Computed values

[DFT-PBEsol] CaRuZn₂ (space group P4/mmm, no. 123): formation energy from the elements = -0.05 eV/atom
[DFT-HSE06] TlGaF6 (space group R-3) (remark: without LO-TO splitting): maximum zone-center phonon frequency (no LO-TO splitting) = 612 cm⁻¹
[DFT-PBEsol] Ra2Be4As3P (space group Amm2): VRH shear modulus G = 45.97 GPa, VRH Young's modulus = 111.5 GPa, highest phonon frequency at q = 0 for the cell used in the calculation = 526.0 cm⁻¹, E_mix (ref. RaBe₂P₂ and RaBe₂As₂, both I4/mmm) = 1.839 meV/atom, Poisson's ratio from the Hill-averaged bulk and shear moduli = 0.212, isotropic aggregate VP = 4.455 km s⁻¹
[r2SCAN+SOC] CaMgAuAl (space group Cmc21): volume per atom = 21.7 Å³ per atom
[DFT-r2SCAN] HfZrMo₃Cr (space group R3m, no. 160): ρ_calc = 9.770 g/cm³, average nearest-neighbour interatomic distance = 2.761 Å, average distance from Hf to its 16 nearest neighbors = 3.126 Å, average distance from Zr to its 16 nearest neighbors = 3.126 Å
[DFT (LDA)] IrCo₃GeSi₃ (space group R3, no. 146) (remark: doubtful: it includes the strain energy of another functional's geometry): formation energy from the elements = -0.61 eV/atom
[DFT-HSE06] TiV₂Ga₃ (space group Cmmm, no. 65): electronic density of states near the Fermi level (within about 0.2 eV) = 0.305 states/eV per atom, VRH shear modulus G = 88.62 GPa, VRH Young's modulus = 222.2 GPa, Poisson's ratio from the Hill-averaged bulk and shear moduli = 0.253, isotropic aggregate VP = 6.211 km s⁻¹, S-wave velocity of the polycrystalline material = 3.569 km s⁻¹
[DFT-PBEsol] Ti₂Al₃ (space group Fdd2, no. 43): volume per atom = 15.8 Å³ per atom
[r2SCAN+D4] MgHg3Zn2S2Se4 (space group P1): volume per atom = 25.0 Å³ per atom
[DFT-r2SCAN] AuInSe₂ (space group R3m, no. 160), lattice fixed to that of TlInSe₂ (remark: doubtful): average vF = 4.476 10⁵ m/s
[DFT-HSE06] BaPtBiO₆ (space group P312, no. 149): volume per atom = 16.3 Å³ per atom
[DFT-PBEsol] Cu₄Ni₂Sn₃Sb₃ (space group R32, no. 155), (11-20) in-plane biaxial strain of +1%: lowest ω_opt(Γ) (< 0 if imaginary) = 76.95 cm⁻¹
[HISS+SOC] LiAgCdSiSe₃Te (space group P1, no. 1): volume per atom = 26.0 Å³ per atom
[WC] InHCl (space group Immm, no. 71): volume per atom = 30.1 Å³ per atom
[DFT-r2SCAN] La2Rh2Sb (space group Immm): bulk resistivity at room temperature = 66.2 uOhm cm
[TM] MoCd₄ (space group Im-3m, no. 229): formation energy from the elements = 0.79 eV/atom